With PBEsol, we obtain for the band of the scissor of NH2 bonded to Si (2 modes per cell) at the reacting site before the step N-H* + SiMe2(NMe2)2 → N-SiMe2(NMe2)* + HNMe2 on β-Si3N4(0001) with 6.0 NH2/nm² and 6.0 NH/nm² (cell covering 1.5 square nanometres) (remark: not checked against measurements; rough, from few k-points) an I_IR per cell (in-plane, x + y) of 14 km/mol.
With PBEsol, we obtain for the band of the Si-O stretch of OH bonded to Si (mixed with the motion of the slab's own bonds; one mode per cell) at the reacting site before the step O-SiH3* + H2O → O-SiH2(OH)* + H2 (earlier: SiH3(NiPr2) binds at O-H and loses NiPr2 as HNiPr2) on α-cristobalite SiO2(101) with a single-silanol density of 4.9 nm⁻² (cell covering 1.6 square nanometres) (remark: not checked against measurements; rough, from few k-points) an I_IR per cell (in-plane, x + y) of 64 km/mol.
With r²SCAN+rVV10, we obtain for the band of the bend of OH bonded to two Al (the 2nd highest in wavenumber of 6 such; one mode per cell) on amorphous Al2O3 with a surface OH density of 7.2 nm⁻² (cell covering 1.1 square nanometres) (remark: not checked against measurements; one small patch, and a learned potential made the glass) an out-of-plane IR intensity per cell of 0.0 km/mol.
Calculations on the band of the twist of SiH2 bonded to C and Ge (mixed with the rock of CH3 bonded to Si; one mode per cell) at the reacting site after the step SiH3CH3(g) → SiH2CH3* + H* (at neighbouring atoms of two dimers in one row (bare Si and bare Ge)) on clean Si(001)-2×1 (2.4 nm² cell) with r²SCAN+rVV10 (remark: not checked against measurements; this method's intensities are noisy on Si and Ge, and weak ones by twofold or more; the product may have lower forms) yield an out-of-plane IR intensity per cell of 0.1 km/mol.
Calculations on the band of the C-H stretch of CH3 bonded to N (the highest in wavenumber of 3 such; one mode per cell) at the reacting site after the step N-H* + Hf(NEtMe)4 → N-Hf(NEtMe)3* + HNEtMe on AlN(10-10), with one NH2 on each top Al and one H on each top N (0.9 nm² cell) with rev-vdW-DF2 (remark: not checked against measurements; the product may have lower forms) yield an out-of-plane IR intensity per cell of 2.7 km/mol.
With PBEsol, we obtain for the band of the bend of GeH bonded to three Ge (2 modes per cell) at the reacting site after the step Ge-H* + HfCl4 → Ge-HfCl3* + HCl on H-saturated Ge(100)-2×1 (two H per dimer, one on each Ge) (cell covering 1.3 square nanometres) (remark: not checked against measurements; the product may have lower forms) an out-of-plane IR intensity per cell of 1.0 km/mol.
Calculations on the band of the bend of OH bonded to two Hf (the 4th highest in wavenumber of 4 such; one mode per cell) at the reacting site after the step O-H* + WF6 → O-WF5* + HF on hydroxylated monoclinic HfO2(-111), with 2.3 terminal OH and 2.3 bridging OH per nm² (1.3 nm² cell) with PBEsol (remark: not checked against measurements; the product may have lower forms) yield an out-of-plane IR intensity per cell of 2.4 km/mol.
Calculations on the band of the O-H stretch of hydrogen-bonded OH bonded to two Ga (the 2nd highest in wavenumber of 4 such; 2 modes per cell) on hydroxyl-terminated beta-Ga2O3(010) with 5.8 terminal and 5.8 bridged OH per nm² (cell covering 1.4 square nanometres) with PBEsol (remark: not checked against measurements) yield an out-of-plane IR intensity per cell of 150 km/mol.
With rev-vdW-DF2, we obtain for the band of the scissor of NH2 bonded to two Mo (one mode per cell) at the reacting site after the step NH3 → NH2* + H* (NH3 dissociates at a bond to H) on pristine Mo(110) (cell covering 1.1 square nanometres) (remark: not checked against measurements; the product may have lower forms) an out-of-plane IR intensity per cell of 34 km/mol.
With PBEsol, we obtain for the band of the bend of OH bonded to three In (the higher in wavenumber of 2 such; one mode per cell) at the reacting site before the step O-H* + MoO2Cl2 → O-MoO2Cl* + HCl on hydroxyl-bearing (111) face of In2O3 (bixbyite structure) with 3.4 OH per nm² in bridging sites (cell covering 1.8 square nanometres) (remark: not checked against measurements; rough, from few k-points) an I_IR per cell (in-plane, x + y) of 160 km/mol.
Calculations on the band of the bend of OH bonded to two Zr (the higher in wavenumber of 2 such; 4 modes per cell) at the reacting site before the step O-H* + MoO2Cl2 → O-MoO2Cl* + HCl on hydroxylated monoclinic ZrO2(-111), with 4.5 bridging OH per nm² (1.3 nm² cell) with PBEsol (remark: not checked against measurements) yield an out-of-plane IR intensity per cell of 36 km/mol.
With r²SCAN+rVV10, we obtain for the band of the bend of SiH bonded to Ge and two Si (2 modes per cell) at the reacting site after the step GeH4(g) → GeH3* + H* (at the two atoms of one dimer (bare Si and bare Si)) on clean Si0.75Ge0.25(001)-2×1 (cell covering 2.4 square nanometres) (remark: not checked against measurements; this method's intensities are noisy on Si and Ge, and weak ones by twofold or more; the product may have lower forms) an out-of-plane IR intensity per cell of 0.4 km/mol.
With PBEsol, we obtain for the band of the antisymmetric stretch of H bonded to two Ga (mixed with the symmetric stretch of H bonded to two Ga; one mode per cell) at the reacting site after the step H2(g) → H* + H* (at an adatom and the nearest rest atom (bare Ga and bare Ga)) on clean GaN(0001)-2×2 with Ga adatoms (1.0 nm² cell) (remark: not checked against measurements; the product may have lower forms) an out-of-plane IR intensity per cell of 10 km/mol.
With rev-vdW-DF2, we obtain for the band of the twist of NH2 bonded to N and Ru (mixed with the rock of NH2 bonded to N and Ru; one mode per cell) at the reacting site after the step N2H4 → NHNH2* + H* (N2H4 dissociates at a bond to H) on pristine Ru(0001) (cell covering 1.0 square nanometres) (remark: not checked against measurements; the product may have lower forms) an out-of-plane IR intensity per cell of 0.0 km/mol.